Calculated properties

We ran DFT-r2SCAN on BS$_{3}$Sm [Pna2$_{1}$, no. 33] and found that its maximum Pockels coefficient r$_{max}$ is 4.18 pm/V, its (n³r)_max is 67.4 pm/V and its largest electro-optic n³r normalised to the permittivity along the field is 4.31 pm/V.
When AgAuBaGeS$_{4}$ [C2, no. 5] is calculated with r2SCAN and r2SCAN+rVV10, the maximum Pockels coefficient r$_{max}$ is 6.42 pm/V, the (n³r)_max is 94.8 pm/V and the largest electro-optic n³r normalised to the permittivity along the field is 8.69 pm/V.
We ran DFT-r2SCAN on AlCOY [P6$_{3}$mc, no. 186] and found that its maximum Pockels coefficient r$_{max}$ is 8.44 pm/V, its (n³r)_max is 111 pm/V and its largest electro-optic n³r normalised to the permittivity along the field is 7.58 pm/V.
We ran DFT-r2SCAN on LaN$_{5}$Si$_{3}$ [P2$_{1}$2$_{1}$2$_{1}$, no. 19] and found that its maximum Pockels coefficient r$_{max}$ is 0.61 pm/V, its (n³r)_max is 6.80 pm/V and its largest electro-optic n³r normalised to the permittivity along the field is 0.47 pm/V.
When ScAl3C3 [P63/mmc] is calculated with DFT-r2SCAN, the maximum Pockels coefficient r$_{max}$ is 0.00 pm/V, the (n³r)_max is 0.00 pm/V and the largest electro-optic n³r normalised to the permittivity along the field is 0.00 pm/V.
We ran DFT-r2SCAN on MgO$_{6}$SnY$_{2}$ [R3, no. 146] and found that its maximum Pockels coefficient r$_{max}$ is 2.21 pm/V, its (n³r)_max is 16.8 pm/V and its largest electro-optic n³r normalised to the permittivity along the field is 1.22 pm/V.
We ran DFT-r2SCAN on Al$_{2}$Ca$_{4}$MgO$_{14}$Si$_{3}$ [P1, no. 1] and found that its maximum Pockels coefficient r$_{max}$ is 1.56 pm/V, its (n³r)_max is 7.23 pm/V and its largest electro-optic n³r normalised to the permittivity along the field is 0.65 pm/V.
When O$_{6}$Sc$_{2}$W [P321, no. 150] is calculated with DFT-r2SCAN, the maximum Pockels coefficient r$_{max}$ is 0.96 pm/V, the (n³r)_max is 10.6 pm/V and the largest electro-optic n³r normalised to the permittivity along the field is 0.34 pm/V.